DFT results

With DFT-PBE, we obtain for CrRh2Sb (I4/mmm, no. 139) a density of 10.22 g/cm³, an energy above competing phases of 40 meV/atom, a cohesive energy of 4.81 eV/atom and a states at Fermi level of 0.65 per eV per atom.